Computed values

Formula	Symmetry	Theory	Remark	ΔH_mix relative to Ba3SrNb2O9 (P-3m1) and Ca3SrNb2O9 (P-3m1) [meV per atom]
BaCa2SrNb2O9	P-3m1	AM05	doubtful: the cell and its end members may not have kept one structure	-5.847